Computed values

DFT-PBE gives Al₂CoNi [P4/mmm, tetragonal] (remark: doubtful: it includes the strain energy of another functional's geometry) an energy of mixing from CoAl and NiAl in the Pm-3m structure of 17.28 meV/atom.